| Formula | System | Functional | Remark | Eea relative to the bulk conduction-band edge (mean of both sides) [eV] |
|---|---|---|---|---|
| free-standing (011) slab of monoclinic (P21/c) ZrO₂ with 8 cation layers | 2×1 lateral cell, bare surfaces | r²SCAN+rVV10 | not checked against measurements; the k-mesh can miss a band edge | 2.15 |